Relaxed structures from a DFT study of a Si vacancy near the interface of SiO2 on 4H-SiC(1-100)

They can include metastable forms and reference structures, such as a clean host or a free molecule. Learned potentials proposed many of the starting structures, and made any amorphous part.

A periodic cell (C80H4O69Si111, charge -3, net moment 1 μB), relaxed in r2SCAN:
264
Lattice="12.3112 0 0 0 10.0772 0 -0.1149 0.7693 25.09" pbc="T T T"
C 4.607 7.416 0.147
Si 7.557 5.152 0.249
Si 1.61 5.316 0.241
C 7.75 7.059 0.241
C 1.526 7.211 0.223
H 3.047 10.058 0.221
Si 10.78 5.142 0.353
C 10.755 7.035 0.365
Si 6.118 7.765 1.028
Si 3.097 2.809 1.085
C 9.197 4.55 1.143
C 0.05 4.556 1.138
Si 3.135 7.775 1.091
Si 0.032 2.676 1.161
Si 6.141 2.74 1.18
C 6.203 4.518 1.22
Si 9.219 7.749 1.195
Si 0.005 7.762 1.151
C 9.224 9.646 1.196
C 12.257 9.645 1.203
C 3.041 9.66 1.247
C 6.211 9.677 1.181
Si 9.212 2.712 1.251
C 2.924 4.616 1.304
Si 4.622 0.215 2.017
C 1.557 2.099 2.043
C 4.588 2.101 2.029
Si 1.518 0.22 2.051
Si 7.694 0.197 2.098
Si 10.751 0.193 2.096
C 7.695 2.068 2.113
C 10.785 2.089 2.088
Si 0.02 5.204 2.92
Si 6.136 5.208 2.861
Si 9.201 5.206 2.919
C 0.001 7.109 2.934
C 6.166 7.121 2.874
C 3.083 7.151 2.927
Si 3.093 5.269 2.961
C 9.23 7.109 2.961
Si 1.545 2.721 3.806
Si 4.599 2.722 3.79
Si 7.687 2.721 3.837
Si 10.775 2.71 3.837
C 4.614 4.604 3.848
C 10.768 4.598 3.824
Si 7.674 7.732 3.804
Si 10.773 7.732 3.822
Si 1.546 7.751 3.805
Si 4.632 7.753 3.772
C 1.518 9.64 3.842
C 4.621 9.644 3.824
C 1.534 4.608 3.874
C 7.688 4.605 3.863
C 7.696 9.62 3.869
C 10.762 9.623 3.867
Si -0.006 0.19 4.722
Si 3.074 0.19 4.691
Si 6.148 0.192 4.703
Si 9.227 0.186 4.733
C 0 2.087 4.73
C 3.068 2.085 4.716
C 6.141 2.085 4.712
C 9.236 2.083 4.745
Si 1.524 5.231 5.622
Si 4.614 5.23 5.589
Si 7.691 5.228 5.601
Si 10.763 5.226 5.593
C 1.529 7.126 5.62
C 4.617 7.128 5.594
C 7.689 7.121 5.611
C 10.768 7.119 5.619
Si -0.013 2.711 6.487
Si 3.063 2.71 6.47
Si 6.145 2.709 6.46
Si 9.234 2.71 6.498
C -0.024 4.599 6.525
C 3.071 4.6 6.521
C 6.144 4.595 6.495
C 9.237 4.599 6.515
Si -0.011 7.745 6.499
Si 3.078 7.744 6.479
Si 6.152 7.746 6.474
Si 9.226 7.745 6.488
C -0.013 9.633 6.515
C 3.065 9.634 6.494
C 6.151 9.635 6.498
C 9.234 9.633 6.521
C 4.607 2.08 7.346
C 1.516 2.082 7.378
C 7.685 2.082 7.375
C 10.773 2.09 7.421
Si 1.526 10.264 7.375
Si 4.607 10.262 7.355
Si 7.689 10.265 7.372
Si 10.769 10.268 7.399
Si 6.139 5.224 8.244
Si -0.036 5.226 8.291
Si 3.068 5.223 8.288
Si 9.229 5.229 8.274
C -0.024 7.12 8.304
C 3.074 7.119 8.287
C 6.158 7.118 8.264
C 9.227 7.123 8.285
Si 1.502 2.698 9.135
Si 4.608 2.704 9.086
Si 7.679 2.708 9.13
C 7.673 4.595 9.123
Si 4.633 7.731 9.148
C 4.609 9.616 9.139
Si 10.766 2.714 9.195
C 1.502 4.588 9.173
C 4.622 4.593 9.191
C 10.742 4.606 9.241
Si 1.527 7.743 9.159
Si 7.689 7.747 9.155
Si 10.745 7.749 9.188
C 1.515 9.63 9.171
C 7.693 9.633 9.16
C 10.77 9.638 9.192
C 3.067 2.047 9.934
C 6.122 2.069 9.979
C 9.21 2.08 10.044
Si 3.073 10.226 10.017
Si 6.141 10.261 10.002
C -0.001 2.097 10.128
Si -0.01 10.27 10.088
Si 9.227 10.273 10.051
Si 1.492 5.233 10.93
Si 7.658 5.231 10.862
C 1.528 7.124 10.95
C 4.671 7.11 10.947
Si 4.655 5.216 10.993
Si 10.726 5.256 11.036
C 7.69 7.13 10.951
C 10.722 7.149 11.01
Si 3.045 2.697 11.625
Si 6.076 2.671 11.726
Si 9.218 2.683 11.81
C 3.04 4.584 11.768
C 9.127 4.561 11.806
Si 3.118 7.693 11.789
Si -0.02 7.761 11.82
Si 6.181 7.796 11.837
C 3.081 9.565 11.814
C 6.145 9.671 11.778
C 9.226 9.689 11.845
Si -0.008 2.751 11.936
C 6.214 4.544 11.88
C -0.038 4.647 11.95
Si 9.184 7.812 11.88
C -0.012 9.623 11.892
C 4.523 2.087 12.616
C 7.611 2.108 12.649
C 1.617 2.047 12.659
C 10.743 2.079 12.735
Si 1.57 10.22 12.697
Si 4.599 10.272 12.667
Si 7.656 10.319 12.682
Si 10.764 10.281 12.789
O 8.696 4.931 13.185
O 3.283 6.92 13.249
O -0.061 7.106 13.328
Si 7.149 4.435 13.544
Si 2.986 5.329 13.469
O 6.387 7.481 13.47
O 8.98 7.552 13.515
Si 0.079 5.506 13.63
H 10.679 2.463 13.762
O 7.312 2.821 13.908
O 2.12 2.515 13.965
Si 3.762 2.766 14.147
H 4.635 9.817 14.074
O 1.558 5.244 14.218
O 1.701 9.73 14.237
O 7.617 9.706 14.2
Si 7.66 8.075 14.341
O 3.994 4.396 14.352
O 10.796 9.782 14.351
O 11.358 5.104 14.805
O 6.62 5.088 14.891
O 4.174 2.07 15.52
O 2.768 7.751 15.735
Si 1.731 9.001 15.676
O 7.648 7.778 15.927
Si 11.164 9.382 15.881
O 0.212 8.49 15.955
O 10.967 3.077 16.404
Si 11.272 4.668 16.364
Si 6.045 5.159 16.399
O 5.034 6.426 16.428
O 9.938 8.657 16.611
O 11.52 0.613 16.729
Si 3.948 7.533 16.844
O 2.235 10.097 16.771
Si 4.114 2.829 16.955
O 5.384 3.807 16.991
O 2.836 3.801 17.107
O 0.37 4.918 17.147
O 10.034 5.409 17.072
O 4.582 9.034 17.105
Si 8.482 8.332 17.25
O 7.339 5.275 17.306
Si 11.586 2.014 17.462
O 0.795 2.43 17.817
Si 3.536 10.133 17.762
Si 1.435 3.923 17.903
O 7.728 9.623 17.916
O 4.113 1.561 17.966
Si 8.732 5.506 18.041
O 3.205 7.091 18.206
O 8.65 7.123 18.348
O 10.777 2.033 18.842
O 8.814 4.324 19.155
O 3.125 9.557 19.209
O 1.729 4.383 19.404
Si 7.92 10.174 19.482
Si 3.263 7.967 19.587
O 9.488 9.74 19.617
O 7.748 1.761 19.729
O 4.74 7.726 20.152
Si 8.407 3.217 20.329
Si 11.087 2.096 20.448
O 1.966 7.561 20.411
O 11.595 8.111 20.368
O 6.911 9.272 20.395
O -0.061 3.119 20.761
Si 10.574 9.326 20.753
Si 1.045 4.288 20.899
O 11.444 10.685 20.977
O 9.725 2.671 21.088
O 0.278 5.721 21.103
Si 0.531 7.318 21.111
Si 6.02 8.046 21.098
O 6.859 6.67 21.259
O 7.669 4.172 21.426
O 2.06 3.819 22.017
O 9.581 8.963 21.955
Si 7.691 5.631 22.21
O 9.16 6.408 22.314
O 5.462 8.47 22.51
O 0.602 7.953 22.57
O 4.242 5.105 22.901
Si 9.306 7.852 23.081
O 2.939 9.056 23.057
Si 2.906 4.471 23.313
Si 1.446 8.822 23.639
Si 4.467 9.021 23.662
O 0.763 10.324 23.678
O 4.993 10.611 23.696
O 7.329 5.433 23.766
O 1.678 5.501 23.842
O 7.676 0.907 23.873
O 10.51 0.872 23.898
O 7.949 8.211 23.917
H 10.698 5.499 24.028
O 10.604 8.104 24.026
Si 12 1.052 24.577
Si 6.188 1.158 24.574
Si 9.088 1.208 24.623
O 2.928 3.304 24.562
O -0.081 2.668 24.777
O 6.048 2.761 24.799
O 9.122 2.828 24.843

A periodic cell (C80H4O69Si111, charge -2), relaxed in r2SCAN:
264
Lattice="12.3112 0 0 0 10.0772 0 -0.1149 0.7693 25.09" pbc="T T T"
C 1.608 7.308 0.074
C 4.628 7.458 0.108
H 3.006 0.021 0.214
Si 7.645 5.164 0.228
C 7.809 7.069 0.208
Si 10.996 5.095 0.408
C 10.839 6.988 0.365
Si 6.147 7.787 0.994
Si 2.877 2.815 1.11
Si 6.125 2.783 1.142
C 9.315 4.544 1.148
Si 0.07 7.716 1.125
Si 3.17 7.84 1.055
C 6.252 4.555 1.16
Si 9.272 7.724 1.184
C 9.236 9.626 1.187
C 12.274 9.601 1.193
C 3.038 9.692 1.236
C 6.211 9.713 1.156
Si 0.008 2.602 1.265
Si 9.222 2.707 1.253
C 2.11 4.596 1.289
C 0.295 4.438 1.379
Si 4.608 0.263 1.989
C 4.51 2.185 1.959
Si 1.509 0.164 2.085
Si 7.699 0.202 2.085
Si 10.753 0.155 2.102
C 1.514 2.004 2.116
C 10.756 2.049 2.123
C 7.674 2.078 2.085
Si 6.119 5.224 2.809
C 6.164 7.136 2.837
Si 9.207 5.2 2.922
Si 2.906 5.266 2.906
C 0.015 7.082 2.929
C 3.058 7.147 2.869
Si 0.013 5.178 3.05
C 9.236 7.102 2.951
C 4.53 4.621 3.735
Si 4.619 7.754 3.732
Si 4.557 2.74 3.756
Si 7.665 2.726 3.819
C 7.661 4.61 3.835
Si 1.54 7.735 3.814
Si 7.671 7.734 3.785
Si 10.776 7.719 3.821
C 4.605 9.657 3.788
Si 1.515 2.697 3.864
Si 10.748 2.694 3.865
C 10.738 4.583 3.866
C 1.51 9.612 3.861
C 7.687 9.623 3.851
C 10.757 9.606 3.87
C 1.506 4.587 3.981
Si -0.02 0.173 4.737
Si 3.068 0.185 4.694
Si 6.132 0.197 4.682
Si 9.213 0.18 4.729
C 3.058 2.079 4.721
C 6.108 2.095 4.674
C 9.206 2.077 4.744
C 12.284 2.069 4.755
Si 4.572 5.236 5.532
Si 7.671 5.228 5.581
Si 10.742 5.22 5.624
C 1.523 7.117 5.626
C 4.601 7.134 5.556
C 7.68 7.122 5.59
C 10.764 7.112 5.617
Si 1.513 5.225 5.688
Si 6.123 2.712 6.436
C 6.111 4.6 6.449
Si 3.056 2.708 6.476
Si 9.211 2.708 6.499
Si 12.279 2.706 6.508
C 3.072 4.598 6.529
C 9.209 4.597 6.516
Si -0.019 7.74 6.506
Si 3.072 7.745 6.475
Si 6.139 7.748 6.451
Si 9.216 7.743 6.481
C -0.024 9.627 6.522
C 3.059 9.633 6.49
C 6.137 9.638 6.476
C 9.222 9.631 6.514
C 12.265 4.594 6.553
C 4.599 2.08 7.34
C 1.507 2.081 7.378
C 7.66 2.084 7.359
C 10.751 2.087 7.423
Si 1.518 10.263 7.377
Si 4.6 10.263 7.35
Si 7.674 10.266 7.362
Si 10.755 10.266 7.401
Si 6.12 5.227 8.217
C 6.148 7.121 8.242
Si 3.069 5.225 8.293
Si 9.212 5.23 8.274
Si 12.261 5.226 8.309
C -0.031 7.119 8.307
C 3.071 7.12 8.28
C 9.219 7.124 8.276
Si 1.495 2.701 9.135
Si 4.602 2.707 9.082
Si 7.663 2.71 9.119
C 7.652 4.598 9.106
Si 4.63 7.735 9.141
Si 7.679 7.75 9.145
C 4.604 9.619 9.131
C 7.683 9.636 9.149
Si 10.752 2.715 9.197
C 1.499 4.591 9.171
C 4.619 4.596 9.186
C 10.726 4.607 9.242
Si 1.523 7.745 9.157
Si 10.736 7.751 9.188
C 1.51 9.632 9.168
C 10.76 9.639 9.19
C 3.061 2.05 9.927
C 6.115 2.072 9.973
C 9.194 2.081 10.034
Si 3.068 10.229 10.012
Si 6.134 10.265 9.997
Si 9.217 10.275 10.047
C -0.009 2.101 10.124
Si -0.017 10.274 10.086
Si 7.649 5.236 10.848
Si 1.492 5.238 10.925
C 1.526 7.129 10.945
C 4.67 7.116 10.94
C 7.684 7.136 10.942
Si 4.655 5.222 10.988
Si 10.72 5.261 11.031
C 10.717 7.153 11.008
Si 3.042 2.703 11.617
Si 6.073 2.678 11.718
Si 9.211 2.689 11.799
C 3.04 4.591 11.76
C 9.123 4.566 11.789
Si 3.116 7.699 11.783
Si -0.023 7.768 11.815
Si 6.178 7.802 11.834
C 3.079 9.571 11.808
C 6.142 9.677 11.772
C 9.222 9.695 11.843
Si -0.011 2.758 11.932
C 6.212 4.551 11.874
C -0.039 4.654 11.939
Si 9.179 7.818 11.877
C -0.014 9.63 11.89
C 4.521 2.092 12.602
C 7.607 2.117 12.643
C 1.616 2.056 12.655
C 10.737 2.089 12.725
Si 1.571 10.23 12.691
Si 4.597 10.278 12.66
Si 7.653 10.329 12.678
Si 10.763 10.293 12.786
O 8.7 4.94 13.165
O 3.283 6.928 13.244
O -0.058 7.114 13.323
Si 7.158 4.443 13.531
Si 2.99 5.337 13.461
O 6.386 7.493 13.469
O 8.978 7.562 13.515
Si 0.084 5.513 13.613
H 10.666 2.475 13.751
O 7.312 2.831 13.901
O 2.126 2.525 13.961
Si 3.77 2.777 14.129
H 4.633 9.826 14.068
O 1.561 5.249 14.21
O 1.713 9.749 14.235
O 7.614 9.72 14.197
O 4.006 4.406 14.339
Si 7.659 8.09 14.339
O 10.814 9.818 14.358
O 11.355 5.101 14.777
O 6.668 5.112 14.886
O 4.205 2.084 15.498
O 2.787 7.772 15.734
Si 1.751 9.025 15.673
O 7.654 7.81 15.933
Si 11.181 9.411 15.885
O 0.233 8.526 15.966
Si 11.28 4.692 16.337
O 10.976 3.102 16.416
Si 6.086 5.188 16.385
O 5.071 6.452 16.394
O 9.958 8.669 16.601
O 11.506 0.63 16.771
Si 3.998 7.568 16.807
O 2.264 10.116 16.772
Si 4.16 2.862 16.918
O 5.432 3.829 16.972
O 10.058 5.453 17.047
O 2.893 3.858 17.052
O 0.394 4.949 17.1
O 4.627 9.074 17.057
Si 8.505 8.361 17.242
O 7.361 5.309 17.321
Si 11.638 2.049 17.454
O 0.868 2.454 17.729
Si 3.587 10.171 17.728
Si 1.478 3.955 17.811
O 4.143 1.606 17.945
O 7.782 9.661 17.933
Si 8.767 5.548 18.027
O 3.299 7.126 18.197
O 8.679 7.16 18.351
O 10.922 2.139 18.886
O 8.883 4.371 19.146
O 3.228 9.598 19.195
O 1.764 4.408 19.327
Si 8.003 10.224 19.484
Si 3.378 8.014 19.561
O 9.575 9.818 19.619
O 7.842 1.809 19.738
O 4.851 7.756 20.142
Si 8.502 3.263 20.316
O 11.712 8.212 20.268
O 2.097 7.588 20.407
O 7.013 9.327 20.429
Si 11.201 2.171 20.49
Si 10.672 9.389 20.73
Si 1.11 4.397 20.811
O 0.084 3.159 20.886
O 11.527 0.672 21.004
O 0.34 5.814 21.018
Si 0.62 7.415 21.032
O 9.831 2.765 21.095
Si 6.123 8.097 21.099
O 6.951 6.708 21.276
O 7.734 4.204 21.411
O 2.289 4.094 21.894
O 9.723 8.942 21.937
Si 7.813 5.658 22.194
O 9.284 6.396 22.313
O 0.675 8.066 22.488
O 5.517 8.476 22.51
O 2.998 9.172 22.974
Si 9.425 7.848 23.072
Si 2.389 4.507 23.455
Si 1.496 8.984 23.543
Si 4.508 9.08 23.627
O 0.799 10.462 23.621
O 5.031 10.662 23.649
O 7.384 5.45 23.733
O 3.279 5.847 23.832
O 7.694 0.926 23.864
O 10.526 0.859 23.897
O 1.008 5.305 23.875
O 8.058 8.222 23.889
O 10.717 8.045 24.028
H 10.896 5.397 24.109
O 2.772 3.323 24.537
Si 12.003 1.063 24.59
Si 6.211 1.196 24.557
Si 9.106 1.203 24.625
O -0.099 2.671 24.841
O 6.03 2.802 24.754
O 9.146 2.821 24.845
Si 1.981 6.326 24.822

A periodic cell (C80H4O69Si111, charge -2), relaxed in r2SCAN:
264
Lattice="12.3112 0 0 0 10.0772 0 -0.1149 0.7693 25.09" pbc="T T T"
H 3.071 0.043 0.213
Si 7.581 5.128 0.223
C 7.778 7.047 0.209
C 1.489 7.22 0.24
Si 10.758 5.144 0.357
Si 1.508 5.325 0.376
C 10.756 7.037 0.385
Si 0.012 2.671 1.141
Si 6.115 2.69 1.123
Si 3.119 2.962 1.061
C 6.2 4.491 1.132
C 9.183 4.535 1.116
Si 6.21 7.775 1.063
Si 3.079 7.865 1.073
Si 9.189 2.693 1.222
C 12.288 4.551 1.173
C 2.95 4.74 1.233
Si 9.225 7.743 1.204
Si 12.295 7.777 1.186
C 9.212 9.633 1.208
C 3.041 9.709 1.231
C 12.25 9.652 1.195
C 6.224 9.633 1.34
Si 1.51 0.254 2.04
C 1.569 2.13 1.983
C 4.566 2.128 2.009
Si 4.604 0.239 2.066
Si 10.742 0.194 2.093
C 7.672 2.055 2.087
C 10.764 2.083 2.06
Si 7.716 0.192 2.156
Si 6.117 5.168 2.806
C 6.151 7.088 2.844
Si -0.01 5.202 2.944
Si 9.183 5.195 2.908
Si 3.064 5.287 2.897
C -0.012 7.112 2.946
C 3.08 7.189 2.885
C 9.217 7.099 2.957
Si 1.541 2.744 3.777
Si 4.582 2.738 3.778
Si 7.668 2.717 3.821
Si 10.757 2.71 3.821
C 4.591 4.615 3.807
C 7.664 4.597 3.833
C 10.741 4.596 3.824
Si 7.665 7.722 3.805
Si 10.759 7.734 3.829
Si 1.538 7.77 3.798
Si 4.62 7.76 3.763
C 1.508 9.66 3.825
C 4.606 9.652 3.841
C 1.523 4.627 3.868
C 7.698 9.611 3.901
C 10.753 9.625 3.862
Si -0.015 0.201 4.715
Si 3.057 0.202 4.699
Si 6.14 0.197 4.716
Si 9.225 0.184 4.749
C -0.008 2.097 4.701
C 3.055 2.096 4.698
C 6.125 2.089 4.696
C 9.22 2.08 4.727
Si 1.513 5.238 5.611
Si 4.599 5.233 5.561
Si 7.672 5.222 5.582
Si 10.745 5.227 5.593
C 1.524 7.137 5.604
C 4.607 7.132 5.573
C 7.675 7.116 5.6
C 10.755 7.121 5.615
Si 6.133 2.712 6.449
Si -0.022 2.719 6.47
Si 3.051 2.719 6.457
Si 9.221 2.712 6.487
C 3.062 4.608 6.503
C 6.127 4.598 6.474
C 9.218 4.6 6.502
C 12.274 4.607 6.513
Si 6.14 7.749 6.466
Si 9.215 7.746 6.486
Si -0.019 7.752 6.491
Si 3.069 7.752 6.471
C -0.022 9.641 6.505
C 3.052 9.641 6.491
C 6.141 9.637 6.498
C 9.229 9.634 6.526
C 4.595 2.086 7.332
C 1.505 2.089 7.362
C 7.673 2.085 7.361
C 10.763 2.095 7.404
Si 1.514 10.272 7.372
Si 4.596 10.268 7.353
Si 7.681 10.269 7.373
Si 10.763 10.273 7.399
Si 6.128 5.228 8.229
Si 3.061 5.23 8.274
Si 9.216 5.232 8.265
Si 12.266 5.232 8.281
C -0.031 7.127 8.293
C 3.067 7.125 8.275
C 6.149 7.122 8.252
C 9.217 7.125 8.277
Si 1.493 2.705 9.123
Si 4.599 2.71 9.075
Si 7.67 2.712 9.119
C 7.661 4.6 9.109
Si 4.626 7.737 9.139
C 4.601 9.622 9.132
Si 10.759 2.72 9.184
C 1.495 4.595 9.158
C 4.613 4.599 9.176
C 10.733 4.612 9.227
Si 1.52 7.749 9.15
Si 7.68 7.752 9.15
Si 10.737 7.754 9.182
C 1.506 9.636 9.165
C 7.686 9.638 9.157
C 10.764 9.643 9.188
C 3.058 2.053 9.92
C 6.114 2.075 9.967
C 9.202 2.085 10.031
Si 3.065 10.232 10.009
Si 6.133 10.268 9.996
Si 9.222 10.278 10.049
C -0.008 2.103 10.116
Si -0.018 10.276 10.086
Si 7.651 5.238 10.849
Si 1.487 5.24 10.917
C 1.522 7.131 10.94
C 4.667 7.117 10.936
C 7.684 7.137 10.946
Si 4.65 5.223 10.979
Si 10.721 5.262 11.023
C 10.716 7.155 11.003
Si 3.039 2.703 11.611
Si 6.071 2.679 11.714
Si 9.212 2.691 11.798
C 3.036 4.59 11.753
C 9.123 4.568 11.789
Si 3.113 7.699 11.777
Si -0.026 7.767 11.814
Si 6.176 7.803 11.832
C 3.076 9.572 11.804
C 6.14 9.678 11.772
C 9.223 9.697 11.847
Si -0.013 2.759 11.925
C 6.209 4.553 11.868
C -0.042 4.654 11.936
Si 9.179 7.82 11.878
C -0.018 9.63 11.892
C 1.613 2.054 12.65
C 4.518 2.093 12.599
C 7.605 2.119 12.64
C 10.738 2.092 12.724
Si 1.568 10.228 12.688
Si 4.593 10.279 12.657
Si 7.651 10.33 12.679
Si 10.762 10.295 12.794
O 8.696 4.944 13.166
O 3.283 6.925 13.236
O 12.244 7.108 13.322
Si 7.151 4.448 13.528
Si 2.988 5.334 13.454
O 6.382 7.494 13.468
O 8.976 7.564 13.517
Si 0.082 5.508 13.616
H 10.671 2.483 13.748
O 7.308 2.836 13.897
O 2.119 2.524 13.956
Si 3.763 2.774 14.127
H 4.627 9.826 14.065
O 1.562 5.249 14.205
O 1.707 9.74 14.23
O 7.61 9.72 14.198
O 4 4.402 14.337
Si 7.655 8.088 14.339
O 10.813 9.832 14.373
O 11.373 5.089 14.799
O 6.64 5.116 14.877
O 4.187 2.071 15.496
O 2.784 7.748 15.707
Si 1.744 9 15.66
O 7.642 7.801 15.933
Si 11.174 9.405 15.897
O 0.222 8.512 15.959
O 11.01 3.082 16.442
Si 11.314 4.673 16.36
Si 6.088 5.155 16.391
O 5.046 6.398 16.459
O 9.941 8.666 16.604
O 11.505 0.605 16.812
Si 3.955 7.519 16.819
O 2.261 10.084 16.764
Si 4.178 2.83 16.926
O 5.473 3.771 16.965
O 2.945 3.863 17.094
O 0.429 4.926 17.125
O 10.092 5.43 17.079
O 4.602 9.013 17.095
Si 8.492 8.338 17.247
O 7.389 5.276 17.293
Si 11.694 2.031 17.47
O 0.937 2.421 17.683
Si 3.568 10.132 17.737
Si 1.516 3.931 17.834
O 4.149 1.56 17.941
Si 8.779 5.516 18.03
O 7.751 9.62 17.96
O 3.164 7.099 18.172
O 8.675 7.13 18.349
O 11.048 2.161 18.932
O 8.876 4.332 19.148
O 3.171 9.566 19.202
O 1.777 4.34 19.364
Si 3.291 7.971 19.542
Si 7.981 10.177 19.511
O 9.56 9.8 19.617
O 7.856 1.763 19.792
O 4.807 7.684 20.027
O 11.66 8.175 20.241
Si 8.544 3.223 20.332
O 2.033 7.568 20.446
O 6.968 9.262 20.449
Si 11.292 2.162 20.542
Si 10.655 9.37 20.731
Si 1.179 4.385 20.876
O 0.21 3.086 21.022
O 0.284 5.745 20.985
Si 0.532 7.348 21.031
Si 6.078 7.971 21.006
O 11.534 10.711 21.024
O 9.901 2.768 21.093
O 6.949 6.606 21.161
O 7.777 4.147 21.441
O 2.418 4.331 21.919
O 9.676 8.954 21.931
Si 7.804 5.627 22.171
O 9.243 6.42 22.303
O 5.387 8.19 22.43
O 0.435 7.926 22.518
O 2.837 8.577 22.992
Si 9.368 7.87 23.072
O 3.889 6.111 23.288
Si 2.789 4.876 23.432
Si 4.184 7.735 23.417
Si 1.337 8.712 23.614
O 7.325 5.458 23.704
O 0.774 10.271 23.663
O 7.578 0.78 23.941
O 10.473 0.859 23.907
O 1.389 5.54 23.912
O 7.978 8.181 23.882
H 10.702 5.521 24.027
O 10.625 8.142 24.057
O 4.846 9.981 24.261
O 3.122 3.618 24.448
Si 11.987 1.024 24.558
Si 9.027 1.164 24.629
Si 6.103 0.923 24.716
O -0.075 2.646 24.747
O 5.886 2.551 24.784
O 9.035 2.79 24.813
C 4.59 8.589 25.021
